compound, symmetry, case, functional, remark, result
ScInF4, C2/c, "interstitial F, in the growth that favours it most", r²SCAN with HSE06 band edges, -, defect formation energy E^f for a mid-gap Fermi level 0.04 eV
Sc2TaRu3, Cmmm, "(110) surface, ending in half a plane of Ru over Sc, Ru and Ta", r2SCAN meta-GGA, -, WF 3.7 eV
ferroelectric orthorhombic hafnium dioxide, -, Hᵢ-Y_{Hf} complex, r2SCAN meta-GGA, -, metastable transition level ε(0/−1) measured from the VBM 4.72 eV; metastable transition level ε(−1/−2) measured from the VBM 1.76 eV
MgZn₂Te₃(101) surface, "Cc, no. 9", "top layer MgZn₂Te₃, then MgZn₂Te₃, from the bulk band edges", r²SCAN+rVV10, -, CBM depth below vacuum 3.4 eV
AlVO3, P-1, "(010) surface, ending in O over Al", r²SCAN+U, -, surface formation energy 1.9 J/m2
yttrium aluminum monoclinic(011) surface, "P2₁/c, no. 14", "top layer O, then O and Al, from the bulk band edges", r2SCAN meta-GGA, -, CBM depth below vacuum 1.4 eV
monoclinic ZrO2, P21/c, O vacancy, HSE06 hybrid DFT, -, transition level ε(+2/+1) measured from the VBM 3.66 eV; transition level ε(+2/+1) measured down from the CBM 1.55 eV; transition level ε(+1/0) measured from the VBM 4.03 eV; transition level ε(+1/0) measured down from the CBM 1.18 eV; transition level ε(0/−1) measured from the VBM 4.97 eV; transition level ε(0/−1) measured down from the CBM 0.24 eV
ScGeSbO₆, "P4₂nm, no. 102", "N_{O} center, crystallographic site 4c, frac. coords. [0.18, 0.18, 0.49]", DD-RSH-CAM, -, transition level ε(+1/0) measured from the VBM 0.47 eV; transition level ε(+1/0) measured down from the CBM 4.63 eV; transition level ε(0/−1) measured from the VBM 3.24 eV; transition level ε(0/−1) measured down from the CBM 1.87 eV
AgAlSeS, "Cc, no. 9", "S_{Al} center, in the growth regime where the defect forms most readily", r²SCAN with HSE06 band edges, -, defect formation energy E^f for a mid-gap Fermi level 2.81 eV
ZnPtF₆(0001) surface, "R-3, no. 148", "top layer a half layer of Zn, then 3 F", r2SCAN meta-GGA, -, "Zn surface-atom displacement along the outward normal, referenced to the slab center -1.94 Å"
Dy2O3, P-3m1, Hf on Dy's site, r²SCAN with HSE06 band edges, -, number of unpaired electrons outside 4f shells in charge state +1 0.00; number of unpaired electrons outside 4f shells in charge state 0 1; number of unpaired electrons outside 4f shells in charge state -1 0.00
SrMgP₃O₂N₅, "P2₁/c, no. 14", Pm_{Sr} center, r²SCAN with HSE06 band edges, -, no-phonon line energy for hole trapping by the defect in charge state 0 4.35 eV; Franck–Condon shift for hole capture at charge 0 0.97 eV; mean phonon energy ħω for hole capture at q = 0 65 meV; classical activation barrier to radiationless hole capture at a centre of charge 0 2.97 eV; luminescence band maximum for radiative capture of a hole by the defect with charge 0 3.39 eV; PL band width W(300 K) for hole capture by the 0 state 0.64 eV
Ti₂Ni(110) surface, "Fd-3m, no. 227", "top layer Ti₂Ni₀.₅ (out of Ti₂Ni), then Ti and, on the other side, top layer 0.5 Ni (out of Ti₂Ni), then Ti₃Ni₂", r2SCAN meta-GGA, -, avg. surface energy γs 2.26 J/m2; half the trace of the mean surface stress tensor (tensile positive) 2.0 N/m
Ta₂PtS₆, "C2/m, no. 12", -, r²SCAN+rVV10, -, vertical distance between the top and bottom atoms of a layer 3.63 Å; layer-to-layer distance in the crystal 5.87 Å; minimum interatomic separation between neighbouring layers 3.40 Å
titanite-type CaAlTaO₅, -, "N_{O} center, Wyckoff position 4e at (0, 0.07, 0.25)", HSE06 hybrid DFT, further charges may be stable, transition level ε(+3/+2) measured from the VBM 1.59 eV; transition level ε(+3/+2) measured down from the CBM 3.96 eV; transition level ε(+2/+1) measured from the VBM 1.82 eV; transition level ε(+2/+1) measured down from the CBM 3.73 eV; transition level ε(+1/0) measured from the VBM 1.97 eV; transition level ε(+1/0) measured down from the CBM 3.57 eV
manganese thiophosphate, "P-31m, no. 162", -, r²SCAN+rVV10, -, vertical distance between the top and bottom atoms of a layer 3.24 Å; layer strain upon isolation from the bulk 0.0 %; layer-to-layer distance in the crystal 6.50 Å; minimum interatomic separation between neighbouring layers 3.81 Å
Cu₂Zn₀.₂₅Co₀.₇₅GeS₄, "I-42m, no. 121", configurationally random alloy, r2SCAN meta-GGA, -, mean atomic volume 18 Å³ per atom
hafnon (hafnium orthosilicate), -, "Cᵢ center, in the growth regime where the defect forms most readily", r²SCAN with HSE06 band edges, further charges may be stable, defect formation energy E^f for a mid-gap Fermi level 6.99 eV
Li₂Pt(IO₃)₆, "P3, no. 143", "Mg_{Li} center, 1a site at x = 0, y = 0, z = 0, in equilibrium with the competing phases the host would decompose into", r²SCAN with HSE06 band edges, -, defect formation energy E^f for a mid-gap Fermi level 0.33 eV
palladium(II) metaarsenate(10-10) surface, "P-31m, no. 162", "top layer 2 O, then As, from the bulk band edges", r2SCAN meta-GGA, -, CBM depth below vacuum 7.4 eV
Pt₀.₀₆₇Mg₀.₉₃₃S, "Fm-3m, no. 225", configurationally random alloy, r2SCAN meta-GGA, -, alloy formation energy relative to the end members 31.0 meV atom⁻¹; symmetric Margules parameter W 0.995 eV per shared site; density 3.17 g/cm^3; relative excess volume V^E/V_Vegard 1.4 %
Zr₅Sn₃P(0001) surface, "P6₃/mcm, no. 193", "top layer Zr (out of Zr₂P), then Zr₃Sn₃", r2SCAN meta-GGA, -, WF 3.3 eV
Cu₂CdSiSe₃S(001) surface, "Cm, no. 8", "top layer a half layer of Cu, then 2 Se, from the bulk band edges", r2SCAN meta-GGA, -, CBM depth below vacuum 3.9 eV
rhodium(IV) oxide(101) surface, "P4₂/mnm, no. 136", "top layer O, then Rh", r2SCAN meta-GGA, -, "O surface-atom displacement along the outward normal, referenced to the slab center -0.07 Å"
HfZrO4, Pc, "La on Hf's site next to Sc on Hf's site, an ordered alloy", HSE06 hybrid DFT, the host may rearrange around La_Hf–Sc_Hf(+1); the host may rearrange around La_Hf(+1), "pair binding energy (La_{Hf}• + Sc_{Hf}× -> (La_{Hf}–Sc_{Hf})•, positive means attraction) 0.99 eV"
La₃FeAlS₇(11-20) surface, "P6₃, no. 173", "top layer La, then La, from the bulk band edges", r2SCAN meta-GGA, -, ionization potential 3.4 eV
stannite Cu2ZnSiS4, I-42m, "Cu on Zn's site, in the growth that favours it most", r²SCAN with HSE06 band edges, -, formation energy E_f of the defect with charge 0 for a Fermi level at the top of the valence band 0.10 eV; formation energy E_f of the defect with charge -1 for a Fermi level at the top of the valence band 0.90 eV
Sc7C5, C2/m, "(10-2) surface, ending in C over C and Sc", r2SCAN meta-GGA, -, "C surface-atom displacement along the outward normal, referenced to the slab center -1.93 Å"
Ba₂Ti₄O₉F₂, "C2/m, no. 12", "Al_{Ti} center, Wyckoff 4i, at 0.17 0 0.23 in direct coordinates", HSE06 hybrid DFT, -, transition level ε(0/−1) measured from the VBM 1.10 eV; transition level ε(0/−1) measured down from the CBM 3.01 eV
MgZn₇Se₈, "F-43m, no. 216", Al_{Mg} center, r²SCAN with HSE06 band edges, -, transition level ε(+1/0) measured from the VBM 2.47 eV; transition level ε(+1/0) measured down from the CBM 0.02 eV
GdAg2In, Fm-3m, "(111) surface, ending in half a plane of In over Ag", r2SCAN meta-GGA, -, azimuthally averaged tensile surface stress 0.6 N/m
T-Mg₃Mn₂Al₁₈(110) surface, -, "top layer a half layer of MgMn, then 2 Al", r2SCAN meta-GGA, -, "Mg surface-atom displacement along the outward normal, referenced to the slab center -0.16 Å; Mn surface-atom displacement along the outward normal, referenced to the slab center -0.07 Å"